Computed values

At the HSE06 on r2SCAN geometries level, an O atom (bonded to 1 In, 1 Ga and 2 Zn at 1.89 to 2.17 Å) in amorphous InGaZnO4 (cooled at 270 K/ps) (defect-free, quenched sample 6) (remark: such values missed their lab check; a learned potential made the glass) shows a ¹⁷O quadrupole coupling C_Q (eQV_zz/h) of 1.93 MHz.